Computed values

We ran r2SCAN+rVV10 on C5H9ClN6O2 (P2_1, no. 4) and found that its energy separation ΔE to the next valence band is 0.00 eV.